Calculations on monoclinic Cd2SSe (Pm) (-0.5% strain applied along the [100] axis) with DFT-PBEsol yield an electron effective mass of 0.08 m0.

With BLYP, we obtain for trigonal HfGeSi2O8 (P3m1) (under an applied pressure of 1.5 GPa) an electron effective mass of 0.73 m0.

With DFT-PBEsol, we obtain for tetragonal Sc2TaVO8 (I-4) ((001) biaxial strain, ε = -2%) an electron effective mass of 3.26 m0.

With DFT-PBEsol, we obtain for orthorhombic PbZrO3 (Pnma) an electron effective mass of 0.39 m0.

Calculations on rhombohedral Al2PAs (R3m) with DFT-PBEsol yield an electron effective mass of 0.32 m0.

Calculations on Ba2GaTaO6 (P4/mmm) with DFT-PBEsol (remark: doubtful) yield an electron effective mass of 0.42 m0.

Calculations on rhombohedral GaAlO3 (R3m) ((0001) biaxial strain, ε = -2%) with TPSS yield an electron effective mass of 0.34 m0.

With DFT (r2SCAN), we obtain for PbMg2SeTe2 (Imm2) (+2% uniaxial strain along [010], other dimensions held) an electron effective mass of 0.59 m0.

With DFT-PBE, we obtain for monoclinic BaNCTeCl (P21/m) ((100) biaxial strain, ε = +2.4%) an electron effective mass of 1.78 m0.

With DFT-PBE, we obtain for CaHfMoO6 (F-43m) an electron effective mass of 0.45 m0.

With rVV10, we obtain for beta-MgCl2 (P-3m1) ((0001) biaxial strain, ε∥ = +1.5%, ε⊥ = 0) an electron effective mass of 0.36 m0.

With DFT (LDA), we obtain for rhombohedral YAl2GaO6 (R3) an electron effective mass of 0.38 m0.

Calculations on monoclinic ZrPtS4 (P2/m) with DFT (LDA) yield an electron effective mass of 0.43 m0.

Measurements on CuGaS2 (I-42d) find an electron mass of 0.13 m_e (phase-shift-difference). Calculations on chalcopyrite CuGaS2 (I-42d) with DFT-PBEsol yield an electron effective mass of 0.13 m0.

Calculations on cubic NaBaF3 (Pm-3m) with PBEsol+D3(BJ) yield an electron effective mass of 0.64 m0.

Calculations on Li2NbBiO6 (R3) with DFT-PBE yield an electron effective mass of 0.63 m0.

With DFT-PBE, we obtain for trigonal MgZn4O5 (P3m1) (+3% strain applied along the [1-100] axis) an electron effective mass of 0.20 m0.

With rev-vdW-DF2, we obtain for orthorhombic H2SeO4 (P212121) (+1% strain applied along the [010] axis) an electron effective mass of 0.64 m0.

Calculations on Mo2SeTe3 (P3m1) with PBE+D3(BJ) yield an electron effective mass of 0.47 m0.

With DFT (r2SCAN), we obtain for monoclinic Ga2AlSbAs2 (Cm) ((001) biaxial strain, ε = -2%) (remark: doubtful) an electron effective mass of 0.08 m0.

With optB88-vdW, we obtain for HfSnSe4 (P-3m1) (-1.6% biaxial strain in the (0001) plane) (remark: doubtful: the gap is so narrow that the bands may be inverted) an electron effective mass of 0.35 m0.

Calculations on cubic GeHfO4 (F-43m) with DFT (r2SCAN) yield an electron effective mass of 0.71 m0.

Calculations on SnPtS4 (P-3m1) with PBE+D3(BJ) yield an electron effective mass of 0.41 m0.

Calculations on AlSc3O6 (Cm) with DFT-PBE yield an electron effective mass of 1.64 m0.